| Compound | Space group | Case | Theory | Remark | Result |
|---|---|---|---|---|---|
| SiH₄* dissociation into SiH₃* and H* on the Si-terminated (112) surface of tetragonal MoSi₂ with 7.3 preadsorbed O atoms per nm² | - | 1.24 nm² cell | harmonic transition-state theory on r²SCAN+rVV10//rev-vdW-DF2 | the same calculation in rev-vdW-DF2 missed its lab check on clean surfaces' barriers; the layer has a lower arrangement that the search missed; the surface itself rearranges; counts from the reactant's rearranged layer; may include a further rebuilding of the surface | log10 of the reactive sticking probability at 300 °C, assuming no blocking by the layer -6.6 |
| elementary step CH₃NC(CH₂)NCH₃* + * → CH₃NC(CH₂)NCH₂* + H* on NiSi₂(111) with Si termination | - | - | harmonic transition-state theory on rev-vdW-DF2 | this method missed its lab check on barriers; the barrier may be too low, as DFT didn't follow the whole path | log10(k1/s⁻¹), forward step, T = 200 °C 2.2; log10(k1/s⁻¹), forward step, T = 300 °C 4.1; log10(k1/s⁻¹), forward step, T = 400 °C 5.5; log₁₀(k_−1/s⁻¹), reverse step, per site with θ = 1 for each reacting adsorbate, T = 300 °C 6.6 |
| amorphous phase of In-Ga-Zn-O with 4:2:3 cation stoichiometry | - | O atom (of a hydroxyl; neighbours In at 2.17 Å (which has 5 O), In at 2.32 Å (6 O), In at 2.43 Å (5 O); H at 0.977 Å; 0.98 Å from the defect) at an O vacancy holding two H (charge +2; as one H on metal and a hydroxyl; the missing O was bonded to 3 In; nearest metals In at 2.1 Å, In at 2.5 Å, Zn at 2.8 Å, In at 2.9 Å and Zn at 3.4 Å) | HSE06 ΔSCF on r²SCAN geometries | a learned potential made the glass; without the cell's charged background, about 0.2 eV higher per unit of positive charge | ΔBE(O 1s) relative to the O mean in the defect-free film 1.60 eV |
| MoOCl₄* dissociation to MoCl₄* + O* on H/Mo(321) with 10.8 H atoms/nm² | - | 1.11 nm² cell | rev-vdW-DF2 | this method missed its lab check on clean surfaces' barriers; the barrier may be too high, as the path starts above the reactants' lowest state; the layer rearranges into a higher form than its reference, and a lower one may exist; the clean surface's value is doubtful; further bonds break past the saddle | TS energy shift, covered minus clean surface, gas-referenced 1.76 eV |
| a-Si₃N₄ with an areal density of 4.3 per nm² for NH₂ and 4.3 per nm² for NH | - | reaction N-H* + Ru(EtCp)2 → N-Ru(EtCp)* + EtCpH (Ru(EtCp)2 = bis(ethylcyclopentadienyl)ruthenium) at a full inhibitor layer of acetic acid (bound by AcOH + NH2* → C2H3O2* + NH3; 4.3 per nm²), less one molecule per cell,, 1.16 nm² cell | optB88-vdW//r²SCAN+rVV10 | not checked against measurements; its edge-sharing tetrahedra may be unusually reactive; one patch of a glass that a learned potential made; the separated products may be too high; the slab has a lower form | overall reaction energy, separated reactants to separated products 2.30 eV |
| amorphous phase of In-Ga-Zn-O with 1:3:2 cation stoichiometry | - | Zn atom (bonded to 4 O; 2.46 Å from the defect) at interstitial H (charge +1; as a hydroxyl; nearest metals Zn at 2.5 Å, In at 2.5 Å, Ga at 2.5 Å, Zn at 2.6 Å and In at 2.7 Å) | r²SCAN | such values missed their lab check; a learned potential made the glass | zinc-67 quadrupolar coupling C_Q 48.1 MHz; quadrupole asymmetry parameter η 0.05 |
| Si-doped polar orthorhombic (Pca2_1) Hf₀.₅Zr₀.₅O₂ with Si on 6.25% of the cation sites and uncompensated vacancies on 3.12% of the O sites | - | stress-free, one quasi-random Hf15Zr15Si2O62 cell, single domain, axis 1 the long one and 3 along the polarization as counted from fluorite | r²SCAN+rVV10 | not checked against measurements; the polar phase is strongly distorted; functionals disagree widely | effective thin-film piezoelectric constant d33,f, clamped in plane, along c -4.92 pm/V |
| amorphous phase of In-Ga-Zn-O with 2:1:3 cation stoichiometry | - | Zn atom (bonded to 4 O; to 5 O without the defect; 2.39 Å from the defect) at an O vacancy (charge 0; the missing O was bonded to 1 In and 2 Zn; nearest metals In at 1.2 Å, Zn at 2.3 Å, Zn at 2.4 Å, In at 3.0 Å and Zn at 3.1 Å) | LAK on r²SCAN geometries | such values missed their lab check; a learned potential made the glass; includes a lasting rearrangement of the glass | zinc-67 quadrupolar coupling C_Q 50.4 MHz |
| amorphous Ga-Zn oxide (Ga:Zn = 1:2) | - | Zn atom (bonded to 4 O; 3.70 Å from the defect) at an O vacancy (charge +2; the missing O was bonded to 4 Zn; nearest metals Zn at 2.1 Å, Zn at 2.4 Å, Zn at 2.5 Å, Zn at 2.9 Å and Ga at 3.0 Å) | r²SCAN | such values missed their lab check; a learned potential made the glass; includes a lasting rearrangement of the glass | zinc-67 quadrupolar coupling C_Q 8.5 MHz; quadrupole asymmetry parameter η 0.28 |
| amorphous Al2O3 with 7.2 OH per nm² | - | trimethylgallium adsorbed on a full inhibitor layer of aniline (bound by aniline + OH* → C6H6N* + H2O; 4.5 per nm²), less one molecule per cell,, 1.11 nm² cell | r²SCAN+rVV10 | not checked against measurements; one patch of a glass that a learned potential made; the slab has a lower form | molecular E_ads, negative for exothermic adsorption -0.94 eV |
| AlN | - | P_{N} defect, charge +3, spin 1/2, about C1 symmetry, nucleus: Al with 4 N at 1.87 to 1.91 Å, 4.98 Å from the atom with the most spin | DD-PBE0 on HSE06 geometries | a lower, rearranged state exists; the isotropic part lacks core polarization | isotropic hyperfine parameter a for ²⁷Al 8.63 MHz; axial hyperfine coupling constant b of ²⁷Al with A∥ = a + 2b 1.99 MHz |
| tetragonal (P42/nmc) ZrO2 with Sn on 18.8% of the cation sites | - | stress-free, one quasi-random Zr26Sn6O64 cell | r²SCAN+rVV10 | - | mass per unit volume 6.269 g cm⁻³; effective frequency of the polar lattice vibrations 188 cm⁻¹ |
| diamond cubic Si | Fd-3m | Al on Si's site next to Pt on Si's site, charge 0, spin 1/2, about C1 symmetry, nucleus: Si with 3 Si at 2.34 to 2.36 Å and 1 Pt at 2.35 Å, with the most spin | PBEsol on HSE06 geometries | - | net spin within the atom's Voronoi cell 0.155 electrons |
| amorphous phase of In-Ga-Zn-O with 3:1:1 cation stoichiometry | - | Zn atom (bonded to 4 O at 1.90 to 2.04 Å), defect-free, quenched sample 1 | LAK on r²SCAN geometries | such values missed their lab check; a learned potential made the glass | zinc-67 quadrupolar coupling C_Q 28.5 MHz |
| V_O+2H complex in a-InGaO (In:Ga = 3:1) | - | mean over sites | HSE | a learned potential made the glass; not checked against measurements | ΔE_fill per H from H₂ gas, empty vacancy q = 0, filled vacancy q = 0, EF at CBM (negative = energetically favourable) 0.18 eV; ΔE_fill per H from H₂ gas, empty vacancy q = +2, filled vacancy q = 0, EF at CBM (negative = energetically favourable) 0.58 eV |
| bare ruthenium(0001) | - | RuO4 adsorbed on a full inhibitor layer of N,N-dimethylaniline (bound by PhNMe2 → C8H10N* + ½ H2; 1.9 per nm²), 1.57 nm² cell | transition-state theory on optB88-vdW//r²SCAN+rVV10 | not checked against measurements; its electronic state is in doubt; with estimated vibrations | Arrhenius activation energy Ea,des for desorption of the intact molecule, T = 250 °C 2.29 eV; log10[k_des,mol (s⁻¹)] at 150 °C -9.6; log10[k_des,mol (s⁻¹)] at 250 °C -4.4; log10[k_des,mol (s⁻¹)] at 350 °C -0.8 |